According to HSE06 hybrid DFT, Cu2CoGeSe4 in I-42m (remark: not the ground state) has a magnetic moment of 0.4 μB per atom.